DFT results

r2SCAN run on LiTaO3 in R3c, LiNbO3-type structure, in biaxial tension in (11-20), equal strains in the plane, free along its normal finished: small-strain biaxial modulus = 316 GPa